* amorphous InGaZnO_x (In/Ga/Zn molar ratio 1/1/2), O atom (bonded to 2 In and 1 Ga; 2.47 Å from the defect) at an O vacancy (charge 0; the missing O was bonded to 1 In and 2 Ga; nearest metals Ga at 1.5 Å, Ga at 1.6 Å, In at 2.3 Å, Zn at 3.1 Å and Ga at 3.4 Å): r²SCAN (remark: such values missed their lab check; a learned potential made the glass; the sign means little, as η is near 1) ¹⁷O quadrupolar coupling constant C_Q 5.20 MHz, asymmetry ηQ of the quadrupole coupling tensor 0.94
* melt-quenched amorphous InGaZnO4 (quench rate 3 K/ps), O atom (bonded to 1 In and 2 Ga; 3.71 Å from the defect) at interstitial H (charge -1; as H on metal; nearest metals Zn at 1.8 Å, In at 1.9 Å, Zn at 2.5 Å, In at 3.4 Å and Zn at 3.5 Å): LAK on r2SCAN geometries (remark: such values missed their lab check; a learned potential made the glass; usually not the lowest form at this charge; includes a lasting rearrangement of the glass) ¹⁷O quadrupolar coupling constant C_Q 3.78 MHz
* In2O3 in the amorphous state, O atom (bonded to 3 In at 2.12 to 2.21 Å), defect-free, quenched sample 2: r2SCAN with semicore states (remark: such values missed their lab check; a learned potential made the glass) ¹⁷O quadrupolar coupling constant C_Q -2.99 MHz
* amorphous InGaZnO_x (In/Ga/Zn molar ratio 2/3/1), O atom (bonded to 1 In, 1 Ga and 1 Zn at 1.84 to 2.22 Å), defect-free, quenched sample 1: HSE06 on r2SCAN geometries (remark: such values missed their lab check; a learned potential made the glass) ¹⁷O quadrupolar coupling constant C_Q 5.19 MHz
* amorphous InGaO_x (In/Ga = 3/1), O atom (bonded to 2 In and 2 Ga; 3.65 Å from the defect) at an O vacancy (charge 0; the missing O was bonded to 2 In and 1 Ga; nearest metals Ga at 1.6 Å, In at 2.0 Å, In at 2.2 Å, Ga at 3.0 Å and In at 3.5 Å): LAK on r2SCAN geometries (remark: such values missed their lab check; a learned potential made the glass) ¹⁷O quadrupolar coupling constant C_Q 1.78 MHz
* amorphous InGaZnO_x (In/Ga/Zn molar ratio 4/2/3), O atom (bonded to 3 In and 1 Ga; 3.48 Å from the defect) at an O vacancy (charge +2; the missing O was bonded to 3 In; nearest metals In at 2.3 Å, In at 2.4 Å, In at 2.7 Å, Ga at 3.0 Å and Zn at 3.1 Å): LAK on r2SCAN geometries (remark: such values missed their lab check; a learned potential made the glass; includes a lasting rearrangement of the glass; the sign means little, as η is near 1) ¹⁷O quadrupolar coupling constant C_Q 2.00 MHz
* amorphous GaZnO_x (Ga/Zn = 1/1), O atom (bonded to 1 Ga and 3 Zn; 2.68 Å from the defect) at an O vacancy holding one H (charge -1; as H on metal; the missing O was bonded to 3 Ga; nearest metals Ga at 1.8 Å, Ga at 1.9 Å, Ga at 2.3 Å, Zn at 3.1 Å and Zn at 3.2 Å): LAK on r2SCAN geometries (remark: such values missed their lab check; a learned potential made the glass; metals trap two of the electrons, and in HSE06 such forms are almost never as stable as charge +1) ¹⁷O quadrupolar coupling constant C_Q 2.43 MHz
* amorphous InZnO_x (In/Zn = 2/1), O atom (bonded to 4 In; 3.46 Å from the defect) at an O vacancy holding one H (charge +1; as H on metal; the missing O was bonded to 3 In; nearest metals In at 2.0 Å, In at 2.1 Å, In at 2.8 Å, In at 3.3 Å and In at 3.7 Å): HSE06 on r2SCAN geometries (remark: such values missed their lab check; a learned potential made the glass) ¹⁷O quadrupolar coupling constant C_Q -2.28 MHz
* amorphous InGaO_x (In/Ga = 1/1), O atom (bonded to 1 In and 3 Ga; to 1 In and 2 Ga without the defect; 3.07 Å from the defect) at an O vacancy (charge +2; the missing O was bonded to 1 In and 2 Ga; nearest metals Ga at 1.8 Å, In at 2.3 Å, Ga at 2.7 Å, Ga at 2.8 Å and In at 3.2 Å): HSE06 on r2SCAN geometries (remark: such values missed their lab check; a learned potential made the glass; includes a lasting rearrangement of the glass) ¹⁷O quadrupolar coupling constant C_Q -3.02 MHz
* Ga2O3 in the amorphous state, O atom (bonded to 3 Ga; 3.06 Å from the defect) at an O vacancy holding two H (charge 0; as two H on metals; the missing O was bonded to 4 Ga; nearest metals Ga at 1.8 Å, Ga at 2.1 Å, Ga at 2.2 Å, Ga at 2.3 Å and Ga at 3.2 Å): LAK on r2SCAN geometries (remark: such values missed their lab check; a learned potential made the glass) ¹⁷O quadrupolar coupling constant C_Q 4.79 MHz
* amorphous InGaZnO_x (In/Ga/Zn molar ratio 5/1/6), O atom (neighbours Zn at 2.01 Å (which has 4 O), Zn at 2.04 Å (4 O), Zn at 2.06 Å (4 O), In at 2.08 Å (4 O); 2.42 Å from the defect) at an O vacancy holding one H (charge +1; as H on metal; the missing O was bonded to 2 In and 2 Zn; nearest metals Zn at 2.0 Å, In at 2.3 Å, Zn at 2.4 Å, In at 2.5 Å and Zn at 2.9 Å): LAK on r2SCAN geometries (remark: such values missed their lab check; a learned potential made the glass; the sign means little, as η is near 1) ¹⁷O quadrupolar coupling constant C_Q -2.59 MHz, asymmetry ηQ of the quadrupole coupling tensor 0.94
* amorphous InGaZnO_x (In/Ga/Zn molar ratio 1/1/4), O atom (bonded to 3 Zn at 1.88 to 1.99 Å), defect-free, quenched sample 4: HSE06 on r2SCAN geometries (remark: such values missed their lab check; a learned potential made the glass) ¹⁷O quadrupolar coupling constant C_Q 4.26 MHz